First-principles data

Rb2PuO2Br4 [C2/m]
functional: PBEsol
crystal density: 4.655 g/cc
average nearest-neighbour interatomic distance: 2.518 Å
lattice parameter along the a axis: 11.97 Å
cell parameter along the b axis: 7.664 Å
unit-cell edge length c: 6.046 Å
angle between the a and c axes of the conventional cell: 99.52 degrees

La2Ni2Ga [C2/c], (010) surface, 5.5 Å film
functional: vdW-DF-C09
work function Φ: 1.87 eV

Mg5 Sc3 [Cmmm], point defect Mn_Sc (14-fold site), sublattice concentration 1/12
functional: optPBE-vdW
remark: doubtful: it includes the strain energy of another functional's geometry
substitution energy E_sub: 1.01 eV

Mg2Ga [P63/mmc], Ca substituting for Mg, 1 in 36
functional: HSE06
remark: doubtful: it includes the strain energy of another functional's geometry
substitution energy E_sub: -0.81 eV

Fe4Co7Pt3 [P4mm]
functional: AM05
remark: doubtful: it includes the strain energy of another functional's geometry
enthalpy of formation: -0.02 eV per atom

Bi1 Cu1 Zn1 [F-43m], point defect Te_Bi, doped with 25% tellurium
functional: PBEsol
remark: doubtful
electronic density of states near the Fermi level (within about 0.4 eV): 0.293 states/eV per atom

NbGeAs [P4/nmm]
functional: TASK
electronic density of states near the Fermi level (within about 0.2 eV): 0.262 states/eV per atom

ordered GeSe0.25Te0.75 [Cm], point defect Br_Se, sublattice concentration 1/4
functional: N12
substitution energy E_sub: 0.63 eV

Ga1 H6 Na3 [Fm-3m]
functional: r2SCAN
CBM effective mass: 0.35 mₑ

Cu3 Sb1 Se4 [I-42m], point defect Pt_Cu (site 2 of 2), sublattice concentration 1/12
functional: r2SCAN
electronic density of states near the Fermi level (within about 0.4 eV): 0.403 states/eV per atom

Cr3 K1 S5 [C2/m], point defect Mn_Cr (site 1 of 4), sublattice concentration 1/12
functional: LDA
remark: not the ground state
net spin magnetization integrated over the cell: 37 μ_B
largest atomic spin magnetic moment: 4.013 μ_B

Ge5Te6 [C2/m], (110) surface, 17.5 Å film
functional: LDA
remark: doubtful: the cells may differ in a second way, such as a distortion that only some of them made, so their differences needn't come from the stated change
electronic density of states near the Fermi level (within about 0.2 eV): 0.380 states/eV per atom

La2 Mg1 Sn8 [P4/mmm], point defect H_i (q = 0), cell size N_atoms = 33
functional: optB88-vdW
electronic density of states near the Fermi level (within about 0.4 eV): 0.522 states/eV per atom

ordered Mg0.25Zn0.5Hg0.25S0.25Te0.75 [Pm]
functional: r2SCAN
hole conductivity effective mass (directional harmonic mean): 0.261 mₑ

Cd2Zn4SeTe5 [P3m1], neutral Te vacancy (site 2 of 5), 36-atom cell
functional: HSE06
calculated largest E_g near the Fermi energy: 1.206 eV
calculated energy separation between the highest filled and lowest empty states: 1.206 eV

Al5 Ni2 Ta1 Ti2 [P4/mbm], point defect Al_Ti (q = 0), 40-atom supercell, referenced to the pure elements
functional: HSE06
remark: doubtful: it includes the strain energy of another functional's geometry
energy of formation: 0.47 eV

Co3 Fe1 Mn2 Pt4 [Amm2]
functional: PBEsol
mean Mn–neighbor distance (12 nearest neighbors): 2.658 Å

Ni7 Si1 [Fm-3m]
functional: rVV10
electronic density of states near the Fermi level (within about 0.4 eV): 1.286 states/eV per atom
largest atomic spin magnetic moment: 0.564 μ_B

Co1 Fe2 Mn1 Ni2 [P4mm]
functional: HSEsol
magnetic moment: 2.11 μB per atom

FrNa2SbS4 [I-42m], (100) surface, 11.0 Å film
functional: HISS
calculated E_gap: 3.86 eV

Cu1 Ga1 Pt2 Sr1(100) [I-4m2], 4.2-Å-thick slab
functional: r2SCAN
electronic density of states near the Fermi level (within about 0.2 eV): 0.407 states/eV per atom

Co2 In1 Ta1(110) [Fm-3m], 8.6-Å-thick slab
functional: mBEEF
electronic density of states near the Fermi level (within about 0.2 eV): 0.674 states/eV per atom
spin polarisation of the electronic states near the Fermi level: -5.34 %
largest atomic spin magnetic moment: 1.338 μ_B

IrO2 [P42/mnm], neutral H interstitial, 24-atom cell, Ir-rich
functional: SevenNet-0 (machine-learned potential)
energy of formation: -0.39 eV

As1 Cl1 Se1, two-dimensional crystal
functional: WC
electron affinity χ: 4.42 eV